Calculations on Ru(0001)/Mg-terminated KMgF₃(001) (cubic perovskite structure) with r²SCAN+rVV10 (remark: this method failed a lab check: a work of adhesion's change between two substrates) yield a work of separation (WoS) of 0.60 J/m2, a W_adh (upper limit 2 × metal surface energy) of 0.60 J/m2 and a contact angle (CA) of 145 °.
With r²SCAN+rVV10, we obtain for P-3m1 PtSe2(0001) on Pnma CaSc2O4(001) (remark: this method failed a lab check: work of separation) a work of interfacial separation of 0.47 J/m2.
Calculations on the CsCl-type TbMg(110)/rhombohedral TiNb₃O₆(101̄1) interface with r²SCAN+rVV10 (remark: this method failed a lab check: work of separation) yield a work of interfacial separation of 2.20 J/m2.
Calculations on Ag(111) on TeO2(100) (paratellurite structure) with r²SCAN+rVV10 (remark: this method failed a lab check: a work of adhesion's change between two substrates) yield a work of separation (WoS) of 0.37 J/m2, a W_adh (upper limit 2 × metal surface energy) of 0.37 J/m2 and a contact angle (CA) of 134 °.